{"formula": "a-SiO2 functionalized with OH at 4.1 groups/nm²", "case": "C atom (in C2H6Al; bonded to 3 H and Al; one of 2 alike) of reacted AlHMe2 (split into C2H6Al (on O) and H (on Si)), surface concentration Γ = 0.69 nm⁻²", "xc": "PBEsol ΔSCF on r2SCAN+rVV10 geometries", "remark": "not checked against measurements; one small patch, and a learned potential made the glass; the surface is metastable, as it has a lower form; other products may be lower", "core-level C 1s binding-energy shift (relative to C bonded to 3 H and Al in gaseous AlHMe2) [eV]": -0.89}